When an F atom (bonded to Xe, and to Hf of the surface) of intact adsorbed XeF2 on clean monoclinic HfO₂(001) surface (adsorbed at an areal density of 0.95/nm²) is calculated with PBEsol ΔSCF on r2SCAN+rVV10 geometries (remark: not checked against measurements; the surface is metastable, as it has a lower form; at best metastable, as a reacted form is lower; less sure, as electrons probably drifted into a level that the hole pulls down), the F 1s XPS chemical shift referenced to the F atom bonded to Xe in the free XeF₂ molecule is -0.37 eV.